Calculated properties

Formula  Symmetry  Functional  Result
Sr2ScRh4Sn3  P-4m2  DFT (r2SCAN)  cell volume per atom 22.1 A^3/atom
FeTe3O7Cl  No. 14  r2SCAN+U+rVV10  electron effective mass along the c axis 18 m_e